First-principles data

formula, space group, case, method, remark, energy measured from that of the P-62m ordering with an unlike-pair fraction of 50% [meV/atom]
Zr3Ru3Si2Ge, "P-62m, No. 189", P-62m order with 42% unlike pairs, HSE06, doubtful: it includes the strain energy of another functional's geometry, -53.57
Zr6GeSb2, "P-6, No. 174", -, r2SCAN-L, doubtful: it includes the strain energy of another functional's geometry, 73.67
CoAl6Ge2, P-6, -, r²SCAN, doubtful: a label or description may not fit the structure that was computed, 92.28